Simulation summary

| formula | space group | system | theory | result |
|---|---|---|---|---|
| foordite SnNb2O6 | - | Nb interstitial (Nb_i) | DD-RSH-CAM | transition level above valence band (+5/+3) 1.59 eV; transition level below conduction band (+5/+3) 1.24 eV; transition level above valence band (+3/+2) 2.06 eV; transition level below conduction band (+3/+2) 0.77 eV; transition level above valence band (+2/+1) 2.11 eV; transition level below conduction band (+2/+1) 0.71 eV |
| (0 1 0)-oriented ZrVO4 surface | P2/c, monoclinic | top layer 2 O, then Zr | r2SCAN+U | calculated gap at face 1.14 eV |